Computed values

When fluorite TiO2 (Fm-3m) is calculated with PBEsol, the lowest Γ-point phonon frequency excluding acoustic modes (imaginary reported as negative) is 37.66 cm-1.